| Crystal | Theory | Remark | Allen-Feldman thermal conductivity at 300 K [W/(m K)] | Thermal diffusivity at 300 K [mm²/s] |
|---|---|---|---|---|
| As35Se32Ge23In10 glass | r2SCAN+rVV10 | a learned potential made the glass; this method failed its lab check; its conductivities tend to be low | 0.186 | 0.126 |